DFT results

[LDA+U] Ba1 O6 Pb1 Sn2 in P4/mmm: calculated band-gap energy = 1.36 eV